Calculated properties

BaIn11Ga (space group C2/m, no. 12) / DFT (r2SCAN) / g(E_F) 0.44 per eV per atom
Ba2HfVS6 (space group Fm-3m, no. 225) / r²SCAN with spin–orbit coupling / spin magnetization 0.05 T
C8H10CdClN5O2S2 (space group P21) / r²SCAN+rVV10 / C11 30.7 GPa / C12 20.2 GPa / C13 14.5 GPa / C22 36.5 GPa / C23 11.7 GPa / C33 26.1 GPa
Zr2Zn2In (space group Cmmm, no. 65) / DFT (r2SCAN) / C11 179 GPa / C12 69.9 GPa / C13 90.5 GPa / C22 196 GPa / C23 69.2 GPa / C33 156 GPa
Os(NH3)4(NO)Cl3 (space group I4mm, no. 107) / r²SCAN+rVV10 / pressure derivative of the band gap -41.0 meV/GPa / computed band gap volume deformation potential 0.82 eV / computed a_V (lowest direct gap) 0.83 eV / bulk modulus (K) 19.9 GPa
Zr3Ti4 (space group P63/m, no. 176) / DFT (r2SCAN) / σ_abs/V for a small spherical nanoparticle in water at λ = 400–700 nm 13 μm²/μm³ / σ_abs/V for a small spherical nanoparticle in water at λ = 700–1350 nm 3.8 μm²/μm³
Pd6SiBi2 (space group Immm, no. 71) / DFT (r2SCAN) / V_zz(Si) 1.43 ×10²¹ V/m² / EFG asymmetry (Si) 0.71 / V_zz(Bi) 27.3 ×10²¹ V/m² / EFG asymmetry (Bi) 0.95 / magnitude of the Bi quadrupole coupling constant 279 MHz / frequency of the uppermost Bi NQR line 42.9 MHz
La2Pt4Sn3Ge (space group P-4m2, no. 115) / DFT (r2SCAN) / magnitude of the Ge quadrupole coupling constant 29.0 MHz / frequency of the uppermost Ge NQR line 4.83 MHz